r2SCAN meta-GGA run on GdMoB4 (Pbam) finished: pressure coefficient of the band gap dE_g/dP = -4.9 meV/GPa, theoretical bandgap volume deformation potential α_V = 1.07 eV, theoretical dE_g^dir/d ln V = 0.27 eV, normalized volume derivative of the magnetic moment, (V/M)(dM/dV) = 0.03, bulk modulus of elasticity = 216 GPa